When Be2Hf (P6/mmm) is calculated with DFT-PBEsol, the density of states N(E) averaged over approximately EF ± 0.2 eV is 0.544 states/eV per atom and the avg. Fermi velocity vF is 4.857 10⁵ m/s.
When Nb2CrMn (Fm-3m) is calculated with SCAN+rVV10, the density of states N(E) averaged over approximately EF ± 0.2 eV is 0.818 states/eV per atom and the avg. Fermi velocity vF is 4.152 10⁵ m/s.
When Lu4GeAsSe2 (P2/m) is calculated with OFR2, the density of states N(E) averaged over approximately EF ± 0.2 eV is 0.205 states/eV per atom.
When CoRuTa (P6_3/mmc) is calculated with DFT-HSE06 (remark: doubtful: the average over energy may be far from the value at the Fermi level itself, and can even change the other way), the density of states N(E) averaged over approximately EF ± 0.2 eV is 0.299 states/eV per atom.
We ran r²SCAN-L on PdFeAs (P4/nmm) and found that its density of states N(E) averaged over approximately EF ± 0.2 eV is 0.593 states/eV per atom, its spin polarization around the Fermi energy is -44.40 % and its largest single-site spin moment (m_max) is 1.395 Bohr magnetons.
We ran DFT-PBEsol on silver(II) sulfate (I-4) (remark: doubtful: a missing or small moment may come from starting with too little spin, or none) and found that its density of states N(E) averaged over approximately EF ± 0.2 eV is 0.619 states/eV per atom.
When Y2IrCo (P4/mmm) is calculated with WC, the density of states N(E) averaged over approximately EF ± 0.2 eV is 0.425 states/eV per atom, the avg. Fermi velocity vF is 5.547 10⁵ m/s, the spin polarization around the Fermi energy is 8.87 % and the largest single-site spin moment (m_max) is 0.784 Bohr magnetons.
We ran DFT-r2SCAN on Cu2AgIr (P2/m) and found that its density of states N(E) averaged over approximately EF ± 0.2 eV is 0.679 states/eV per atom and its avg. Fermi velocity vF is 4.043 10⁵ m/s.
We ran DFT-r2SCAN on AlAuTeSe (P4mm) (P = 2 GPa) and found that its density of states N(E) averaged over approximately EF ± 0.2 eV is 0.221 states/eV per atom.
When Y2NiZn (P21/m) is calculated with DFT-PBEsol, the density of states N(E) averaged over approximately EF ± 0.2 eV is 0.840 states/eV per atom.
When SnCd4Se5 (I4/mmm) ([110] axis strained by +1.5%, remaining dimensions unchanged) is calculated with DFT-r2SCAN, the density of states N(E) averaged over approximately EF ± 0.2 eV is 0.117 states/eV per atom, the strain energy is 1.349 meV/atom and the uniaxial tensile stress (negative in compression) is 1.516 GPa.
We ran DFT-r2SCAN on Hg2RaP2 (P-3m1) and found that its density of states N(E) averaged over approximately EF ± 0.2 eV is 0.060 states/eV per atom.
We ran DFT (LDA) on Ga2AgPd (P4/mmm) (constrained to the PdCuGa2 lattice) and found that its density of states N(E) averaged over approximately EF ± 0.2 eV is 0.284 states/eV per atom and its avg. Fermi velocity vF is 9.095 10⁵ m/s.
When ReMoS4 (P-6m2) (P = 0.5 GPa) is calculated with SCAN, the density of states N(E) averaged over approximately EF ± 0.2 eV is 0.458 states/eV per atom, the spin polarization around the Fermi energy is 46.47 % and the largest single-site spin moment (m_max) is 0.634 Bohr magnetons.
We ran DFT (LDA) on Mo2AlC MAX phase (P63/mmc) and found that its density of states N(E) averaged over approximately EF ± 0.2 eV is 0.501 states/eV per atom.
We ran vdW-DF3-opt1 on PdNiIn2Bi (P3m1) (+0.75% biaxial strain in the (10-10) plane) and found that its density of states N(E) averaged over approximately EF ± 0.2 eV is 0.511 states/eV per atom.
We ran DFT (LDA) on Ga2LiSc2 (P4/mbm) and found that its density of states N(E) averaged over approximately EF ± 0.2 eV is 0.800 states/eV per atom.
When IrNiCuAl2 (P3m1) (at 3 GPa) is calculated with TM, the density of states N(E) averaged over approximately EF ± 0.2 eV is 0.454 states/eV per atom.
We ran WC on nickeline (nickel arsenide) (P6_3/mmc) (+0.75% (0001) biaxial strain) and found that its density of states N(E) averaged over approximately EF ± 0.2 eV is 0.596 states/eV per atom and its avg. Fermi velocity vF is 5.301 10⁵ m/s.
We ran DFT-r2SCAN on BiIn4 (P-3m1) (shear strain of +3.6% between the [0001] and [11-20] directions) and found that its density of states N(E) averaged over approximately EF ± 0.2 eV is 0.408 states/eV per atom, its strain energy is 1.238 meV/atom and its τ is 0.356 GPa.
When TiPrGe (P4/nmm) (+0.8% (100) biaxial strain) is calculated with DFT-r2SCAN (remark: doubtful), the density of states N(E) averaged over approximately EF ± 0.2 eV is 1.096 states/eV per atom and the spin polarization around the Fermi energy is 22.00 %.
When TiScPbBaO6 (F-43m) is calculated with DFT-HSE06, the density of states N(E) averaged over approximately EF ± 0.2 eV is 0.282 states/eV per atom, the spin polarization around the Fermi energy is -100 % and the largest single-site spin moment (m_max) is 0.195 Bohr magnetons.
When LuPd4 (I4/m) is calculated with DFT-HSE06, the density of states N(E) averaged over approximately EF ± 0.2 eV is 0.282 states/eV per atom, the Voigt–Reuss–Hill shear modulus is 42.70 GPa, the E_Hill is 116.3 GPa, the elastic modulus C11 is 200.3 GPa, the elastic modulus C12 is 104.5 GPa and the elastic modulus C13 is 117.3 GPa.
We ran DFT-r2SCAN on AlPtCoTi (Pmma) (uniaxial [010] strain of +0.75%) and found that its density of states N(E) averaged over approximately EF ± 0.2 eV is 0.620 states/eV per atom, its strain energy is 0.331 meV/atom and its uniaxial tensile stress (negative in compression) is 0.916 GPa.